1. Ba<sub>3</sub>Cu<sub>2</sub>Rb<sub>2</sub>S<sub>10</sub>Sb<sub>2</sub> in P-1, chlorine replacing sulfur (next to 1 Sb), substituted fraction x = 1/20: DFT (PBEsol) total spin moment per cell 1 μ_B, maximum local spin moment 0.214 μ_B